First-principles data

Crystal & System & Theory & Ground-state partial charge on germanium from Bader analysis [e] & Shift in the QTAIM atomic charge of Ge from its value in the defect-free crystal [e] \\
\hline
diamond-cubic germanium & defect pair of substitutional Bi and substitutional N, at the measured lattice, charge 0, atom: Ge with 1 N at 1.95 Å and 3 Ge at 2.44 to 2.54 Å, 2.0 Å from the defect & r²SCAN & 0.48 & 0.48 \\